| Crystal | Symmetry | Case | Functional | Result |
|---|---|---|---|---|
| B$_5$N$_3$As$_2$ | Cm, monoclinic | +1% biaxial strain in the (001) plane | r2SCAN | energy relative to the unstrained cell 2.550 meV/atom; mean in-plane stress, positive in tension 4.957 GPa |
| MgZn$_5$Se$_6$ | P3m1, trigonal | - | MACE-MPA-0 (machine-learned potential) | elastic constant C44 20.13 GPa; Poisson's ratio (Hill average) 0.310; longitudinal speed of sound in a polycrystal 4.311 km/s; transverse speed of sound in a polycrystal 2.261 km/s; elastic Debye temperature 259.9 K |